Compound; Symmetry; System; Theory; Remark; Result
Ba4SeS3I4; C2, #5; -; GW (G0W0 from PBEsol); -; theoretical band gap 2.80 eV
Sr2AuCuAs2; P-6m2, #187; -; DFT (PBEsol); -; lowest optical phonon at the zone centre (negative if imaginary) 51.69 cm⁻¹
PdCuZn4; C2/m, #12; -; HSE06 hybrid DFT; -; formation energy -0.30 eV/atom
TlMgYCl6; P312; -; r2SCAN meta-GGA; -; static dielectric constant 8.2
CuZrSe2; P-3m1, #164; cell parameters taken from LiZrSe2; r2SCAN meta-GGA; -; "density of states within about 0.2 eV of the Fermi level 0.428 states/eV per atom; mean Fermi velocity 4.884 10⁵ m/s; Drude plasma energy (mean over directions) 3.912 eV; Drude plasma energy (in the basal plane) 4.628 eV; Drude plasma energy (along c) 1.750 eV; resistivity times mean free path, ρλ (mean over directions) 17.58 10⁻¹⁶ Ω m²"
MoSi3C4; P3m1, #156; -; r2SCAN meta-GGA; -; volume 11.0 Å³/atom
GaAl2B2As5; R3m, #160; -; DFT (PBEsol); without LO-TO splitting; highest zone-center phonon 652 cm-1
Ni3PdAg; C2/c; -; EAM (force field); -; volume 13.4 Å³/atom
AlB2As3; I-4m2; -; TASK; -; theoretical band gap 1.27 eV
ordered In0.5Ga0.25Al0.25As; R3m, #160; -; HSE06 hybrid DFT; -; formation energy -0.43 eV/atom
PtNO2F6; Cmmm, #65; -; r2SCAN+D3(BJ); without LO-TO splitting; highest zone-center phonon 2446 cm-1
LaCeIr2Ga6; Amm2, #38; -; r2SCAN+SOC; -; volume 19.5 Å³/atom
ordered GaP0.75As0.25; P3m1, #156; -1% (11-20) biaxial strain; HISS; -; theoretical smallest direct gap 2.070 eV
GeSi5; Imm2, #44; -0.75% [010] uniaxial strain; r2SCAN meta-GGA; -; "lowest optical phonon at the zone centre (negative if imaginary) 124.2 cm⁻¹; mean lattice thermal conductivity at 300 K 65.03 W/(m K); mean lattice thermal conductivity at 300 K with a single isotope of each element 72.07 W/(m K)"
LaYCo; Immm, #71; under 2 GPa pressure; r2SCAN meta-GGA; doubtful: the average over energy may be far from the value at the Fermi level itself, and can even change the other way; density of states within about 0.2 eV of the Fermi level 0.810 states/eV per atom
LaTiAlGe2; I-4m2, #119; -; DFT (PBEsol); -; formation energy -0.67 eV/atom